Calculated properties

Compound & Symmetry & Case & Theory & Heat of solution of Tl [eV] & Heat of solution of Tl at saturation [eV] & Change of volume by one atom of Tl [Å³] \\
\hline
hR24-tungsten triboride & - & Tl at infinite dilution & r2SCAN & 7.53 & 7.53 & 10.1 \\
NiIr3 & I4/mmm & Tl at infinite dilution & r2SCAN & 1.81 & 1.81 & 6.5 \\